Computed values

* Sr2Ga2I (P6_3/mmc, No. 194): r²SCAN+rVV10 volume per atom 30.2 Å3/atom
* AcSiBr (P-3m1, No. 164): PBE volume per atom 32.9 Å3/atom